Crystal  Space group  Method  Calculated band gap [eV]
ZrCu4Al  F-43m  MS2  0.00